First-principles data

When tetragonal Ca2AgGa7 (space group #115) (element: Ga) is calculated with r2SCAN, with a core hole, the mean Ga 2p3/2 binding energy with a core hole is 1116.41 eV and the range of the Ga 2p3/2 binding energies over the sites is 0.31 eV.